{"formula": "Si-terminated W5Si3(110) (W5Si3 type) with a Rh(001) overlayer", "xc": "r2SCAN+rVV10", "equilibrium interface separation deq [Å]": 1.15}
{"formula": "Mo(110) on BaO(001) (rock salt structure)", "xc": "r2SCAN+rVV10", "equilibrium interface separation deq [Å]": 2.43}
{"formula": "ZrO2(210) (polar orthorhombic hafnia structure) with a Ni(001) overlayer", "xc": "r2SCAN+rVV10", "equilibrium interface separation deq [Å]": 1.48}
{"formula": "Li2O(111) (antifluorite type) with a Rh(111) overlayer", "xc": "r2SCAN+rVV10", "equilibrium interface separation deq [Å]": 2.43}
{"formula": "Al-terminated LiAlO2(101) (γ-LiAlO2 type) with a Cr(110) overlayer", "xc": "r2SCAN+rVV10", "equilibrium interface separation deq [Å]": 1.45}
{"formula": "ZrO2(110) (polar orthorhombic hafnia structure) with a Rh(111) overlayer", "xc": "r2SCAN+rVV10", "equilibrium interface separation deq [Å]": 2.07}
{"formula": "CaMoO4(001) (scheelite type) with a Cu(111) overlayer", "xc": "r2SCAN+rVV10", "equilibrium interface separation deq [Å]": 2.18}
{"formula": "AlN(11−20) (wurtzite type) with a Be(0001) overlayer", "xc": "r2SCAN+rVV10", "equilibrium interface separation deq [Å]": 1.97}
{"formula": "YF3(001) (β-YF3 type) with a Ru(0001) overlayer", "xc": "r2SCAN+rVV10", "equilibrium interface separation deq [Å]": 2.17}
{"formula": "Mg-terminated KMgF3(001) (cubic perovskite type) with a W(110) overlayer", "xc": "r2SCAN+rVV10", "equilibrium interface separation deq [Å]": 2.42}
{"formula": "Al-terminated Ti2AlN(0001) (211 MAX type) with a Pd(001) overlayer", "xc": "r2SCAN+rVV10", "equilibrium interface separation deq [Å]": 1.77}
{"formula": "SrF2(111) (fluorite type) with an Ir(111) overlayer", "xc": "r2SCAN+rVV10", "equilibrium interface separation deq [Å]": 2.37}
{"formula": "ZnF2(100) (rutile type) with an Ag(111) overlayer", "xc": "r2SCAN+rVV10", "equilibrium interface separation deq [Å]": 2.30}
{"formula": "ZnF2(110) (rutile type) with a K(110) overlayer", "xc": "r2SCAN+rVV10", "equilibrium interface separation deq [Å]": 1.59}
{"formula": "Si2N2O(010) (sinoite type) with an Ag(001) overlayer", "xc": "r2SCAN+rVV10", "equilibrium interface separation deq [Å]": 1.83}
{"formula": "MgF2(101) (rutile type) with a NiAl(110) overlayer", "xc": "r2SCAN+rVV10", "equilibrium interface separation deq [Å]": 2.15}
{"formula": "SnO2(101) (rutile type) with a Na(110) overlayer", "xc": "r2SCAN+rVV10", "equilibrium interface separation deq [Å]": 0.70}
{"formula": "HfO2(110) (polar orthorhombic hafnia structure) with a Pt3Sn(111) overlayer", "xc": "r2SCAN+rVV10", "equilibrium interface separation deq [Å]": 2.22}
{"formula": "Zr-terminated SrZrO3(101) (orthorhombic perovskite type) with a Cu(111) overlayer", "xc": "r2SCAN+rVV10", "equilibrium interface separation deq [Å]": 2.04}
{"formula": "LiNbO3(11−20) (lithium niobate type) with a Rh(111) overlayer", "xc": "r2SCAN+rVV10", "equilibrium interface separation deq [Å]": 1.69}
{"formula": "BaO-terminated BaSnO3(001) (cubic perovskite type) with a Cu3Au(111) overlayer", "xc": "r2SCAN+rVV10", "equilibrium interface separation deq [Å]": 2.76}
{"formula": "BeO(11−20) (wurtzite type) with a Co(0001) overlayer", "xc": "r2SCAN+rVV10", "equilibrium interface separation deq [Å]": 2.16}
{"formula": "V(110) on SrF2(111) (fluorite structure)", "xc": "r2SCAN+rVV10", "equilibrium interface separation deq [Å]": 2.23}
{"formula": "Ga2O3(01−12) (corundum structure) with a Pt(111) overlayer", "xc": "r2SCAN+rVV10", "equilibrium interface separation deq [Å]": 2.02}